[r2SCAN+rVV10] wurtzite AlN with Si on 2.08% of the cation sites and C on 2.08% of the anion sites, fully relaxed Al47SiCN47 supercell, one special quasi-random structure: mean Bader net atomic charge on aluminum = 2.50 e, mean Bader net atomic charge on silicon = 3.08 e, mean Bader net atomic charge on nitrogen = -2.50 e, mean Bader net atomic charge on carbon = -3.05 e
[r2SCAN+rVV10] neodymium-doped Hf0.5Zr0.5O2 in the polar Pca2_1 phase, Nd on 18.8% of cation sites with compensating V_O on 4.69% of O sites, fully relaxed Hf13Zr13Nd6O61 supercell, one special quasi-random structure (remark: not checked against measurements; the polar phase is strongly distorted): a lattice parameter = 5.255 Å, b = 5.150 Å, c-axis lattice constant = 5.176 Å
[ωB97M-V//r2SCAN+rVV10] SiI4 adsorbed on Si(100)-(2×1) with one OH and one H per dimer, all OH on the same side of the row, associative (non-dissociative) adsorption at 0.85 nm⁻² (remark: not checked against measurements): binding energy to the surface (negative if bound) = -0.72 eV
[r2SCAN+rVV10] vitreous TiO2, reaction Ti-O + NH3 → Ti-NH2 + H-O of one molecule with one Ti-O bond, for one representative 1.92 Å Ti–O bond, attacked Ti coordinated by 6 O, leaving O by 3 Ti, at 97° and 155° to the breaking bond (remark: a learned potential made the glass; other bonds change too): change in zero-point energy on forming the prereaction complex from the gas-phase molecule and the empty glass = 0.19 eV
[rev-vdW-DF2] Al-terminated Al3Ti(110) slab with adsorbed cyclo[CH2CH2CH2CH2CH2CH2]: length of the C–C bond in the adsorbed state = 1.53 Å
[ωB97M-V/SMD//B3LYP-D4] cleavage of the Si–N bond of the silicon nitride cluster model SiF3-NH2 by H3PO4 in aqueous solution, explicit solvation by 3 further H2O, 1 mol dm⁻³ etchant, by an associative mechanism (remark: this method missed its lab check; another path, with a much lower barrier, may be taken instead; ωB97M-V's Si-N barriers are far below those from measured etch rates): Gibbs free energy barrier at 25 °C (largest rise from the reactants or any preceding minimum) = 67.2 kJ/mol, base-10 logarithm of the per-bond Eyring rate in s⁻¹ at 25 °C and an etchant concentration of 1 mol L⁻¹ = 1.0
[ωB97X-D3(BJ)] gaseous P(OMe), name: methoxophosphorus: distance between P and O = 1.622 Å
[rev-vdW-DF2//r2SCAN+rVV10] amorphous HfO2 with 6.7 OH/nm² after adsorption of 5.0 HCl/nm², surface area of 1.20 nm² per cell (remark: a rebuilt layer, which a real surface needn't reach; one patch of a glass that a learned potential made): ΔE_vac vs. the unmodified surface (referenced to the potential deep in the slab) = 1.38 eV
[PBEsol on HSE06 geometries] β-gallium sesquioxide, carbon atom occupying an oxygen lattice site (C_O), charge +1, spin 1/2, on the O site with 3 Ga at a mean 1.87 Å, about Cs symmetry, nucleus: Ga with 3 O at 1.83 to 1.91 Å and 1 C at 1.97 Å, 1.97 Å from the atom with the most spin, mean of 2 alike (remark: this charge is never the stable one; the isotropic part lacks core polarization): ⁶⁹Ga isotropic hyperfine coupling = -9.52 MHz, ⁶⁹Ga anisotropic hyperfine parameter b (A∥ = a + 2b) = 9.60 MHz
[DFT-r2SCAN] host In-O bond close to the interface of an amorphous Al2O3 film on amorphous InGaZnO4, 3.3 Å into the amorphous InGaZnO4 from interface 2, total charge 0, reaction: In-O + HF → In-F + H-O (remark: one path at one site in one model; more than one step, with one saddle converged; not checked against measurements): reverse activation energy = 0.74 eV
[r2SCAN+rVV10] amorphous Si3N4, reaction Si-N + H2S → Si-SH + H-N of one molecule with one Si-N bond, at one 1.82 Å bond picked for a low transition state, with the attacked Si bonded to 4 N, and the leaving N to 3 Si at angles of 90° and 134° to the bond (remark: a learned potential made the glass; other bonds change too; the highest of 2 saddles): ZPE correction to the barrier measured from the separated reactants (free gas and empty glass) = 0.08 eV
[B2GP-PLYP-D3(BJ)//ωB97X-D3(BJ)] gaseous S2, name: disulfur (remark: the singlet is spin-contaminated, so the true gap is probably about twice this): relative electronic energy of the singlet (triplet = 0) = 0.27 eV